Simulation summary

the YGa/4H-SiC(0001) interface was studied in DFT (r2SCAN), where its interface energy per unit area equals 1.56 J/m2. the Zr₃Cu₄Si₂/c-BN(110) interface was studied in DFT (r2SCAN), where its interface energy per unit area equals 3.57 J/m2. Within DFT (r2SCAN), the TaIr/AlN(000-1) interface is found to have an interface energy per unit area of 2.02 J/m2. the ZrSi₂/AlN(000-1) interface was studied in DFT (r2SCAN), where its interface energy per unit area equals 1.79 J/m2.